Calculated properties

PBEsol gives the solute Au on the (111) surface of Cu (space group Fm-3m) (unreconstructed, with the A step (close-packed, with a square microfacet), on the vicinal (557) surface with terraces 12.4 Å wide, one Au per 7.6 Å of step, with Au attached to the step as an adatom) (remark: converged only to about 0.04 eV) a work function change relative to the clean surface of 0.03 eV.